Simulation summary

When a La substitutional on Y in YAu8Al2 (C2/m) (substitution level 1/4) is calculated with HSE06, the D(E) averaged from about 0.4 eV below to about 0.4 eV above E_F is 0.240 states/eV per atom.

When Sc4ZnPt7 (P1) (close pair) is calculated with r²SCAN, the D(E) averaged from about 0.4 eV below to about 0.4 eV above E_F is 0.337 states/eV per atom.

When a Zn substitutional on As in rock-salt UAs (substitution level 1/16) is calculated with GGA-PBEsol, the D(E) averaged from about 0.4 eV below to about 0.4 eV above E_F is 2.909 states/eV per atom, the electron spin polarization in an energy window around E_F is 69.17 % and the largest on-site spin moment is 1.879 Bohr magnetons.

When Y2Au3AgGa4 (P-4m2) is calculated with SOGGA, the D(E) averaged from about 0.4 eV below to about 0.4 eV above E_F is 0.464 states/eV per atom.

When Ni3AuInBi (P3m1) is calculated with GGA-PBEsol, the D(E) averaged from about 0.4 eV below to about 0.4 eV above E_F is 0.567 states/eV per atom.

When a neutral B interstitial in CaPt3B (P-31m) (30-atom cell) is calculated with HISS, the D(E) averaged from about 0.4 eV below to about 0.4 eV above E_F is 0.250 states/eV per atom.

We ran GGA-PBEsol on MnFe2Co2Ni7 (P-4m2) and found that its D(E) averaged from about 0.4 eV below to about 0.4 eV above E_F is 0.941 states/eV per atom, its electron spin polarization in an energy window around E_F is -17.97 % and its largest on-site spin moment is 2.974 Bohr magnetons.

When Sc5HfN6 (C2/m) is calculated with HSE06, the D(E) averaged from about 0.4 eV below to about 0.4 eV above E_F is 0.106 states/eV per atom.

When a La substitutional on Ca in Ca2Mg3Ir (P63/mmc) (substitution level 1/12) is calculated with SG4, the D(E) averaged from about 0.4 eV below to about 0.4 eV above E_F is 0.606 states/eV per atom.

We ran LDA on Mn5Si3-type Y5Si3 and found that its D(E) averaged from about 0.4 eV below to about 0.4 eV above E_F is 0.694 states/eV per atom.

We ran r2SCAN+D3(BJ) on W substituting for Zr in ZrRuRhGa (F-43m) (1 in 8) and found that its D(E) averaged from about 0.4 eV below to about 0.4 eV above E_F is 0.398 states/eV per atom.

When a Ge substitutional on Ga (12-fold site) in YCu4Ga6 (P-6m2) (substitution level 1/18) is calculated with GGA-PBEsol, the D(E) averaged from about 0.4 eV below to about 0.4 eV above E_F is 0.322 states/eV per atom.

When Mg4La2IrCu (Amm2) is calculated with vdW-DF-cx, the D(E) averaged from about 0.4 eV below to about 0.4 eV above E_F is 0.611 states/eV per atom.

When a neutral Si vacancy (next to 4 Co, 2 Ge and 2 Ni) in Co2Ni2GeSi3 (Pm) (32-atom cell) is calculated with r2SCAN+rVV10+SOC, the D(E) averaged from about 0.4 eV below to about 0.4 eV above E_F is 0.407 states/eV per atom.

We ran HSE06 on Y5Ni2Te (Fmmm) and found that its D(E) averaged from about 0.4 eV below to about 0.4 eV above E_F is 0.701 states/eV per atom.

When a Zn substitutional on Fe in FeRhCu2 (I-4m2) (substitution level 1/8) is calculated with GGA-PBEsol, the D(E) averaged from about 0.4 eV below to about 0.4 eV above E_F is 0.656 states/eV per atom, the electron spin polarization in an energy window around E_F is -25.74 %, the net spin magnetisation per cell is 24.83 Bohr magnetons and the largest on-site spin moment is 2.939 Bohr magnetons.

We ran HSE06 on a neutral Sb-on-Sc antisite in ScHfSb (P4/nmm) (24-atom cell) and found that its D(E) averaged from about 0.4 eV below to about 0.4 eV above E_F is 0.631 states/eV per atom.

When Be6Nb8V (Pm) (far pair) is calculated with HISS, the D(E) averaged from about 0.4 eV below to about 0.4 eV above E_F is 0.737 states/eV per atom.

When a neutral vanadium vacancy (site 2 of 5) in V14MoIr (P4/mmm) (periodic cell with 32 atoms) is calculated with HISS, the D(E) averaged from about 0.4 eV below to about 0.4 eV above E_F is 0.882 states/eV per atom.

We ran r²SCAN on As substituting for Ge (10-fold site) in HfTi3Ge2Si6 (C2) (1 in 6) and found that its D(E) averaged from about 0.4 eV below to about 0.4 eV above E_F is 0.314 states/eV per atom.

We ran HSE06 on a neutral Pd vacancy (site 4 of 4) in Mg2TaPd9 (P4/mmm) (periodic cell with 24 atoms) and found that its D(E) averaged from about 0.4 eV below to about 0.4 eV above E_F is 0.397 states/eV per atom.

We ran r2SCAN+D3(BJ)+SOC on Hf2In (P21/m) and found that its D(E) averaged from about 0.4 eV below to about 0.4 eV above E_F is 0.702 states/eV per atom.

When Cu3SbS4 (Pmn21) is calculated with r2SCAN+rVV10, the D(E) averaged from about 0.4 eV below to about 0.4 eV above E_F is 0.200 states/eV per atom.

We ran GGA-PBEsol on Zr2Ta2WC5 (Cm) and found that its D(E) averaged from about 0.4 eV below to about 0.4 eV above E_F is 0.299 states/eV per atom.

We ran vdW-DF3-opt1 on Cr2GaC MAX phase (P63/mmc) and found that its D(E) averaged from about 0.4 eV below to about 0.4 eV above E_F is 0.913 states/eV per atom.

We ran HSEsol on an As substitutional on Ge in Zr4NiGe (I422) (substitution level 1/4) and found that its D(E) averaged from about 0.4 eV below to about 0.4 eV above E_F is 0.810 states/eV per atom.

We ran GGA-PBEsol on a neutral Ge interstitial in GeSi4C2 (Cm) (42-atom cell) (remark: doubtful: the cell isn't fully relaxed) and found that its D(E) averaged from about 0.4 eV below to about 0.4 eV above E_F is 0.203 states/eV per atom.

We ran GGA-PBEsol on TiCo2Al5 (P2/m) and found that its D(E) averaged from about 0.4 eV below to about 0.4 eV above E_F is 0.648 states/eV per atom.

We ran SOGGA11 on MgAu5Ag2 (C2/m) and found that its D(E) averaged from about 0.4 eV below to about 0.4 eV above E_F is 0.281 states/eV per atom.

We ran AM05 on A15 V3Pd and found that its D(E) averaged from about 0.4 eV below to about 0.4 eV above E_F is 1.369 states/eV per atom.

When Ta9Zn2Pd25 (Immm) (middle pair) is calculated with HSE06, the D(E) averaged from about 0.4 eV below to about 0.4 eV above E_F is 0.290 states/eV per atom.

When a neutral P-on-Rh antisite (14-fold site) in Sc2Rh5P2 (P4/mmm) (36-atom cell) is calculated with GGA-PBEsol, the D(E) averaged from about 0.4 eV below to about 0.4 eV above E_F is 0.425 states/eV per atom.